Computed values

## Ga vacancy (V_Ga) near the Al2O3/Ga-terminated GaAs(001) interface, 3.2 Å from interface 1 toward the GaAs bulk, top cation-terminated (001) GaAs/Al2O3 boundary, bonds to 4 As
HSE06 results
remark: one site in one model; this method missed its lab check
A_iso(75As) of the atom with the highest spin population, q = 0: 818.4 MHz